{"compound": "Au9 Cu1 In2", "space_group": "P4/mmm, tetragonal", "system": "cobalt incorporated on the gold sublattice (Co_Au) (site 4 of 4), 1 in 18", "method": "GGA-PBEsol", "remark": "doubtful", "total spin magnetic moment of the cell [Bohr magnetons]": 1.41}
{"compound": "Hf1 O14 Pb2 Zr5", "space_group": "Pm, monoclinic", "method": "GGA-PBEsol", "electron band mass [mₑ]": 0.95}
{"compound": "As1 In3 S2", "space_group": "Immm, orthorhombic", "system": "(001) surface, 11.9 Å film", "method": "GGA-PBEsol", "specific surface energy [J/m^2]": 0.56}
{"compound": "Mg1 Pd9 Zn2", "space_group": "P4/mmm, tetragonal", "system": "aluminum incorporated on the zinc sublattice (Al_Zn), 1 in 8", "method": "GGA-PBEsol", "D(E) averaged from about 0.4 eV below to about 0.4 eV above EF [states/eV per atom]": 0.850}
{"compound": "Cu1 Nb1 Rh2", "space_group": "P4/mmm, tetragonal", "system": "palladium incorporated on the copper sublattice (Pd_Cu), 1 in 8", "method": "r²SCAN", "D(E) averaged from about 0.4 eV below to about 0.4 eV above EF [states/eV per atom]": 0.289}
{"compound": "Ba2N2F", "space_group": "C2/c", "system": "(010) surface, 4.1 Å film", "method": "PET-MAD-S 1.6 (machine-learned potential)", "specific surface energy [J/m^2]": 0.58}
{"compound": "SrCaGe", "space_group": "P4/nmm", "system": "(100) surface, 12.2 Å film", "method": "GGA-PBEsol", "CBM depth below vacuum [eV]": 2.83}
{"compound": "Ag1 Al2 Au1 Cu2 Mn2", "space_group": "P-4m2, tetragonal", "method": "GGA-PBEsol", "magnetization M [μ_B/atom]": 0.90}
{"compound": "Co4 Fe1 Mn1 Ni8 Pd2", "space_group": "Fmmm, orthorhombic", "method": "GGA-PBEsol", "magnetization M [μ_B/atom]": 1.12}
{"compound": "Ti3NbFe2", "space_group": "P4/mmm", "system": "(110) surface, 10.4 Å film", "method": "HSE", "theoretical band gap [eV]": 0.00}
{"compound": "RuH", "space_group": "Fm-3m", "system": "(110) surface, 7.0 Å film", "method": "r²SCAN", "specific surface energy [J/m^2]": 2.41}
{"compound": "Ga4TeS3", "space_group": "Cm", "method": "PBEsol+D3(BJ)", "theoretical widest DOS gap near the Fermi level EF [eV]": 1.041, "theoretical HOMO-LUMO energy gap ΔEHL [eV]": 1.041}
{"compound": "Fe1 Pt6", "space_group": "Immm, orthorhombic", "method": "r²SCAN", "magnetization M [μ_B/atom]": 0.67}
{"compound": "Br4 Cl2 Li1 Na1 Pb2", "space_group": "P1, triclinic", "method": "PET-OMat-S+D3(BJ) (machine-learned potential)", "formation energy from the elements [eV atom⁻¹]": -1.50}
{"compound": "In4PAsSb2", "space_group": "P3m1", "system": "(11-20) surface, 8.8 Å film", "method": "MACE-MPA-0 (machine-learned potential)", "specific surface energy [J/m^2]": 0.34}
{"compound": "As4 Ca2 Mn1 Pd3", "space_group": "P-4m2, tetragonal", "system": "neutral manganese-on-palladium antisite (Mn_Pd) (4-fold site), 30-atom cell", "method": "PBEsol+DMFT", "largest long-lived d-shell local moment in the paramagnetic state [Bohr magnetons]": 3.691, "largest unscreened (instantaneous) d-shell local moment [Bohr magnetons]": 3.812}
{"compound": "CrB-type SrGe", "system": "(001) surface, 14.5 Å film", "method": "r2SCAN+SOC", "D(E) averaged from about 0.2 eV below to about 0.2 eV above EF [states/eV per atom]": 0.212}
{"compound": "Br6 Tl2 Zr1", "system": "slab model of the (001) surface, about 12 Å thick (on the ordered crystal's own axes), with I for the outermost Br", "method": "HSE", "VBM depth below vacuum [eV]": 6.92}
{"compound": "Al5 Au5 Sr2", "space_group": "Pmmm, orthorhombic", "system": "gallium incorporated on the aluminum sublattice (Ga_Al) (next to 3 Al and 5 Au), 1 in 10", "method": "r²SCAN", "a-axis length [Å]": 4.350, "cell parameter along the b axis [Å]": 5.556, "c [Å]": 9.955, "average distance from the impurity site to the 8 nearest atoms [Å]": 2.786, "volumetric strain based on volume per atom [%]": 0.033}
{"compound": "Ag1 Au2 Ca3 In3", "space_group": "P-62m, hexagonal", "method": "r²SCAN", "formation energy from the elements [eV atom⁻¹]": -0.66}
{"compound": "MoO3-II", "space_group": "P21/m, monoclinic", "system": "bismuth incorporated on the molybdenum sublattice (Bi_Mo), 12.5% Bi", "method": "r²SCAN", "remark": "doubtful: differences from other cells or methods may come from unequal k-meshes, smearings or other settings", "maximum atom-resolved spin moment [Bohr magnetons]": 0.558}
{"compound": "Cd1 Sn2 Te3", "space_group": "I4/mmm, tetragonal", "system": "(100) surface, 8.8 Å film", "method": "OFR2", "CBM depth below vacuum [eV]": 4.20}
{"compound": "Hg1 Mg3 Te4", "space_group": "P-43m, cubic", "system": "indium incorporated on the mercury sublattice (In_Hg), 1 in 4", "method": "r2SCAN+D4", "substitution energy E_sub [eV]": 0.26}
{"compound": "Ga1 Hf2 Zn2", "space_group": "Cmmm, orthorhombic", "system": "(110) surface, 12.0 Å film", "method": "r2SCAN+SOC", "specific surface energy [J/m^2]": 2.16}
{"compound": "In2 Pd1", "space_group": "I4/mcm, tetragonal", "system": "neutral nitrogen at an interstitial site (N_i), 24-atom cell", "method": "GGA-PBEsol", "D(E) averaged from about 0.4 eV below to about 0.4 eV above EF [states/eV per atom]": 0.391}
{"compound": "YInSnBr6", "space_group": "P312", "system": "(11-20) surface, 7.4 Å film", "method": "GGA-PBEsol", "VBM depth below vacuum [eV]": 6.12}
{"compound": "La2 Pd3 Zn6", "space_group": "P31m, trigonal", "system": "neutral lanthanum vacancy (V_La), 33-atom cell, from the pure elements", "method": "GGA-PBEsol", "formation enthalpy [eV]": 3.62}
{"compound": "Ga1 Nb5 Sn2", "space_group": "C2/c, monoclinic", "method": "r²SCAN", "minimum nearest-neighbour distance [Å]": 2.577}
{"compound": "VFe14Ir", "space_group": "Cmmm", "system": "neutral Fe vacancy (site 3 of 6), 32-atom cell", "method": "vdW-DF2", "remark": "doubtful", "D(E) averaged from about 0.4 eV below to about 0.4 eV above EF [states/eV per atom]": 0.995, "spin polarization near the Fermi level [%]": 4.19, "total spin magnetic moment of the cell [Bohr magnetons]": 58.18, "maximum atom-resolved spin moment [Bohr magnetons]": 2.409}
{"compound": "Ag1 Mg1 Zn2", "space_group": "I-4m2, tetragonal", "system": "(100) surface, 8.2 Å film", "method": "GGA-PBEsol", "D(E) averaged from about 0.2 eV below to about 0.2 eV above EF [states/eV per atom]": 0.349}
{"compound": "Mg3 Rh1 Sc4", "space_group": "P4/mmm, tetragonal", "system": "neutral scandium vacancy (V_Sc) (12-fold site), 32-atom cell", "method": "r2SCAN+D3(BJ)-ATM", "D(E) averaged from about 0.4 eV below to about 0.4 eV above EF [states/eV per atom]": 0.800, "spin polarization near the Fermi level [%]": 5.64, "maximum atom-resolved spin moment [Bohr magnetons]": 0.448}
{"compound": "Au6 Ba2 Pd1 Si1", "space_group": "R-3m, rhombohedral", "system": "neutral barium vacancy (V_Ba), 30-atom cell", "method": "r2SCAN+D3(BJ)-ATM", "D(E) averaged from about 0.4 eV below to about 0.4 eV above EF [states/eV per atom]": 0.316}